Calculated properties

| Compound | Space group | System | Functional | Remark | Shortest interatomic distance d$_{min}$ [angstrom] |
|---|---|---|---|---|---|
| monoclinic PdAuSn$_6$Bi$_2$ | P2, no. 3 | - | DFT (PBEsol) | - | 2.760 |
| monoclinic ordered Sn$_{0.5}$Si$_{0.5}$O$_2$ | Pc, no. 7 | - | DFT (PBEsol) | - | 1.633 |
| Nb2Se3 | P21/m | - | DFT (PBE) | - | 2.526 |
| fergusonite LaNbO4 | C2/c | - | DFT (PBEsol) | - | 1.855 |
| Mg2Ti3O8 | C2/m | - | DFT (PBE) | - | 1.902 |
| PdNi5 | C2/m | - | DFT (PBE) | - | 2.440 |
| Ti3Te4 | C2/m | - | DFT (PBE) | - | 2.718 |
| Si3C2Ge | C2 | - | DFT (PBEsol) | - | 1.902 |
| monoclinic Cr$_3$Te$_4$ | C2/m, no. 12 | - | DFT (PBE) | - | 2.715 |
| monoclinic GaAlO$_3$ | - | - | DFT (PBEsol) | - | 1.767 |
| AgAlSSe | Cc | - | DFT (PBE) | - | 2.288 |
| monoclinic ordered Zr$_{0.5}$Ti$_{0.5}$O$_2$ | C2/m, no. 12 | - | DFT (r2SCAN) | - | 1.754 |
| monoclinic CdBiS$_2$Br | C2/m, no. 12 | - | DFT (PBE) | - | 2.603 |
| monoclinic CoAuSb$_4$ | P2/m, no. 10 | - | DFT (PBEsol) | - | 2.451 |
| monoclinic MnRuP$_2$ | P2$_1$/m, no. 11 | - | DFT (PBEsol) | - | 2.245 |
| monoclinic ordered Hf$_{0.5}$Ti$_{0.5}$ | Cm, no. 8 | - | DFT (PBEsol) | - | 2.909 |
| monoclinic WMo$_2$Ni$_2$ | C2/m, no. 12 | - | DFT (PBE) | - | 2.597 |
| Hf4TiC5 | C2/m | - | DFT (PBEsol) | - | 2.237 |
| monoclinic Ag$_2$CuSn | P2$_1$/m, no. 11 | - | DFT (PBEsol) | - | 2.696 |
| CSi2 | C2/m | - | DFT (PBE) | - | 1.566 |
| monoclinic BaTeO$_3$ | P2$_1$/m, no. 11 | - | DFT (r2SCAN) | - | 1.869 |
| Mg2ZnSi2 | P2/c | - | DFT (PBEsol) | - | 2.389 |
| rock-salt NaCl(0 0 1) | - | 11.2 Å thick film | DFT (r2SCAN) | doubtful | 2.763 |
| MgNiTe4 | P21/c | - | DFT (PBEsol) | - | 2.550 |
| tetragonal LaCo$_2$Ge$_2$(1 0 1) | I4/mmm, no. 139 | 11.4 Å thick film | DFT (PBE) | doubtful | 2.226 |
| monoclinic AuSe | C2/m, no. 12 | - | DFT-LDA | - | 2.461 |
| Ta3Ge4Si2 | C2 | - | DFT (PBEsol) | - | 2.593 |
| monoclinic Cd$_5$HgS$_6$ | Cm, no. 8 | - | DFT (r2SCAN) | - | 2.546 |
| monoclinic InTe | C2/m, no. 12 | - | DFT (PBEsol) | - | 2.836 |
| CuInSSe | Cc | - | DFT (PBE) | - | 2.305 |
| monoclinic WTi$_5$C$_6$ | C2/m, no. 12 | - | DFT-LDA | - | 2.119 |
| In2Hf2O7 | C2/m | - | DFT (PBEsol) | - | 1.905 |